DFT results

compound, symmetry, case, method, remark, ¹⁷O quadrupolar coupling constant CQ [MHz], N↑ − N↓ in the atom's Voronoi cell [electrons]
α-aluminum oxide, #167, "lanthanum–oxygen complex (La_Al–Oᵢ), charge +2, spin 1, about C1 symmetry, nucleus: O with 3 Al at 1.85 to 1.94 Å, 1 O at 2.10 Å and 1 La at 2.25 Å, 2.1 Å from the atom with the most spin", r2SCAN on HSE06 geometries, -, -4.75, 0.332
baddeleyite-type hafnia, -, "scandium–lithium complex (Sc_Hf–Liᵢ), charge +1, spin 1/2, about C1 symmetry, nucleus: O with 1 Li at 2.14 Å, 1 Sc at 2.19 Å and 2 Hf at 2.21 to 2.27 Å, with the most spin", r2SCAN on HSE06 geometries, -, -11.2, 0.658
monoclinic zirconium dioxide, -, "cadmium substitutional on zirconium (Cd_Zr), charge -1, spin 1/2, about C1 symmetry, nucleus: O with 2 Zr at 1.99 to 2.06 Å and 1 Cd at 2.16 Å, 2.77 Å from the atom with the most spin", r2SCAN on HSE06 geometries, this charge is never the stable one, -1.47, 0.044